brownmillerite Sr2In2O5 [No. 46], +1.6% uniaxial strain along [100], other dimensions held by DFT-r2SCAN (remark: doubtful) → hole mass (harmonic mean over directions) 0.738 m_e
Ga2AlAs3 [P3m1], +1.2% biaxial strain in the (0001) plane by PBEsol+D3(BJ) → hole mass (harmonic mean over directions) 0.140 m_e
Sr2PbSnO6 [No. 87], at 6 GPa by AM05 → hole mass (harmonic mean over directions) 1.614 m_e
MgZnSi2N4 [No. 4] by DFT (LDA) (remark: doubtful) → hole mass (harmonic mean over directions) 1.234 m_e
Sc2InGaS6 [Cm] by DFT (LDA) → hole mass (harmonic mean over directions) 0.611 m_e, shear modulus (Hill average) 27.17 GPa, Young's modulus (Hill average) 70.33 GPa, Poisson's ratio (Hill average) 0.294, longitudinal speed of sound in a polycrystal 4.948 km/s
InAl3N4 [Cm] by LAK (remark: doubtful) → hole mass (harmonic mean over directions) 1.004 m_e
PbSi3C4 [No. 156] by DFT-PBE → hole mass (harmonic mean over directions) 0.582 m_e, shear modulus (Hill average) 128.6 GPa, Young's modulus (Hill average) 307.4 GPa, elastic constant C11 356.7 GPa, elastic constant C12 84.61 GPa
In3AlN4 [No. 6], +2% uniaxial strain along [100], other dimensions held by DFT (LDA) (remark: doubtful: the gap is so narrow that the bands may be inverted) → hole mass (harmonic mean over directions) 0.126 m_e
MgZn3O4 [No. 156], -3.6% biaxial strain in the (0001) plane, other dimensions held by PBE+D3(BJ) → hole mass (harmonic mean over directions) 0.740 m_e
KNaH2Te2 [Pm], +3.6% uniaxial strain along [010] by GLLB-SC → hole mass (harmonic mean over directions) 0.826 m_e
W2SSe3, sheet, +1% uniaxial strain in its plane, at right angles to a shortest lattice vector by PW91 → hole mass (harmonic mean over directions) 0.429 m_e
Al2PAs [No. 160] by DFT (LDA) → hole mass (harmonic mean over directions) 0.289 m_e
K2AgAlCl6 [No. 225] by DFT-PBEsol (remark: doubtful) → hole mass (harmonic mean over directions) 0.993 m_e
SnGe2SeTe2 [No. 156] by DFT-PBEsol → hole mass (harmonic mean over directions) 0.101 m_e
ZnGaAlO4 [R3m] by DFT-PBEsol (remark: doubtful) → hole mass (harmonic mean over directions) 1.210 m_e
InB3N2As2 [No. 44] by DFT (LDA) → hole mass (harmonic mean over directions) 0.573 m_e
1T-hafnium disulfide, +1% uniaxial strain along [1-100] by PBE+D3(BJ) → hole mass (harmonic mean over directions) 0.662 m_e, energy relative to the unstrained cell 0.916 meV/atom, uniaxial stress, positive in tension 1.352 GPa
Li2TaNbO6 [C2] by DFT-PBEsol (remark: doubtful) → hole mass (harmonic mean over directions) 1.462 m_e
Sc2InGaO6 [No. 8], +2.4% biaxial strain in the (001) plane, other dimensions held by DFT-PBEsol (remark: doubtful) → hole mass (harmonic mean over directions) 1.692 m_e
TiBr2, sheet, +1.2% uniaxial strain along a shortest lattice vector by DFT (LDA) (remark: doubtful: the gap is so narrow that the bands may be inverted) → hole mass (harmonic mean over directions) 1.776 m_e
Al4P3As [No. 38] by PW91 → hole mass (harmonic mean over directions) 0.305 m_e
HfSnS4 [No. 156] by DFT (LDA) → hole mass (harmonic mean over directions) 0.695 m_e
Hf2ZrTiO8 [No. 8], at 2 GPa by DFT-r2SCAN → hole mass (harmonic mean over directions) 2.805 m_e
InGaSeTe, atomically thin sheet, +1.2% biaxial strain in its plane by DFT-PBEsol → hole mass (harmonic mean over directions) 0.197 m_e, energy relative to the unstrained cell 2.005 meV/atom, mean in-plane stress, positive in tension 0.783 N/m